[PBEsol ΔSCF on r2SCAN+rVV10 geometries] hydroxylated (-111) surface of monoclinic HfO2 with 2.3 terminal and 2.3 bridging OH groups per nm², Cl atom (bonded to Nb, and to Hf of the surface; Cl-Nb 2.51 Å, Cl-surface Hf 2.61 Å) of intact adsorbed NbCl5, adsorbed at an areal density of 0.76/nm² (remark: not checked against measurements; a bond of the surface opens): ΔBE Cl 2p3/2 vs. gaseous NbCl5 reference averaged over 5 Cl atoms bonded to Nb = -1.77 eV